Calculated properties

antipolar Pbca-ZrO<sub>2</sub> with 6.25% of the host cations replaced by silicon, clamped to the polar phase's (001) plane at 0% biaxial strain, in its own lowest orientation, one quasi-random Zr30Si2O64 cell | DFT-PBEsol (remark: not checked against measurements) | energy relative to the monoclinic film: 53.1 meV per formula unit
monoclinic HfO<sub>2</sub>, arsenic-on-hafnium substitution (As<sub>Hf</sub>), net spin 1 μB at charge -4 and 0 μB at charge -5 | hybrid DFT (HSE06) (remark: it has rearranged away from the named sites; one charge is never the lowest (negative U); such barriers missed their lab check, and real ones can be far lower) | classical capture barrier from the configuration-coordinate curves (electron capture at charge -4): 0.02 eV | Marcus capture barrier (electron capture at charge -4): 0.02 eV
interstitial O in amorphous InGaZnO<sub>4</sub> (cooling rate of 3 × 10¹² K/s), at a site where it rests at charge 0 as a peroxide ion, with O bonded to Ga at 1.98 Å, In at 2.39 Å, In at 2.48 Å, and O bonded to Zn at 2.09 Å, Zn at 2.12 Å, Ga at 2.13 Å | hybrid DFT (HSE06) (remark: a learned potential made the glass; not checked against measurements, and a related check on crystals missed; a single hole may be bound too weakly; one site in one model; includes a lasting rearrangement of the glass) | effective correlation energy U: -0.94 eV
amorphous form of Ga<sub>2</sub>O<sub>3</sub>, O atom (bonded to 3 Ga; 2.98 Å from the defect) at interstitial H (charge -1; as H on metal; nearest metals Ga at 1.6 Å, Ga at 2.8 Å, Ga at 2.9 Å, Ga at 3.0 Å and Ga at 3.2 Å) | LAK on r²SCAN geometries (remark: such values missed their lab check; a learned potential made the glass; usually not the lowest form at this charge) | quadrupole coupling C_Q of ¹⁷O: 3.97 MHz